Task: estimate the r2SCAN+D3(BJ) result for C34H42N6NiS4 in P-1 (at 2 GPa).
Answer: length of lattice vector a 6.355 Å, theoretical density 1.576 g cm⁻³, mean nearest-neighbour (NN) spacing 1.162 Å, distance from nickel to the closest atom in its first coordination shell 2.126 Å, distance from nickel to the furthest atom in its first coordination sphere 2.148 Å and volumetric change -13.01 %

Q: What does PBEsol+D3 give for RbBeSb in P63/mmc?
A: The elastic stiffness constant C13 is 7.02 GPa, the elastic stiffness constant C33 is 50.71 GPa, the elastic stiffness constant C44 is 14.63 GPa, the Hill-averaged Poisson ratio is 0.207, the vL (polycrystal) is 3.892 km/s and the vt (polycrystal) is 2.365 km/s.

Q: What does rev-vdW-DF2 give for CClN in Imm2, #44?
A: The direction-averaged hole mass mh (harmonic mean) is 1.545 m₀.

Task: estimate the optB88-vdW result for Au₅Ag₄Bi in P3m1, #156.
Answer: DOS near EF (about ±0.2 eV) 0.303 states/eV per atom

Q: What does v2-sregTM give for CoNi₄Fe₃ in I4/mmm, #139 (same cell size and shape as CoPt₄Fe₃) (remark: doubtful: the cells may be in different spin or electronic states, so their differences needn't come from the stated change)?
A: The DOS near EF (about ±0.4 eV) is 0.888 states/eV per atom and the spin polarisation of the electronic states near the Fermi level is -49.39 %.

Q: What does DFT-r2SCAN give for B19 WIr (+1.2% strain applied along the [001] axis) (remark: doubtful)?
A: The mean Fermi velocity ⟨vF⟩ is 5.504 10⁵ m/s.

Q: What does HSE06+D3(BJ) give for SnSi3Sb4S4 in P1 (on the lattice of SnSi3As4S4)?
A: The computed bandgap energy is 0.7 eV.

Task: estimate the r2SCAN0 result for Lu2NbVO8 in I-4m2.
Answer: computed minimum direct energy gap 6.100 eV